Calculated properties

DFT (PBEsol) predicts that Zr4O3 in #166 has a formation energy of -2.2 eV per atom.